Within GGA-PBEsol, CsRbLi4BiSb (Pmm2) is found to have a formation energy per atom of -0.54 eV/atom.
Within HSE, Ca2ThS4 (Cmmm) (-3% uniaxial strain along [001]) is found to have a calculated minimum direct band gap of 3.553 eV.
Within r2SCAN-L, Na2AlGaSe4 (I-42m) is found to have a formation energy per atom of -1.05 eV/atom.
RuCuAl (Fmmm, No. 69) was studied in LDA, where its DOS within ~0.2 eV of E<sub>F</sub> equals 0.554 states/eV per atom.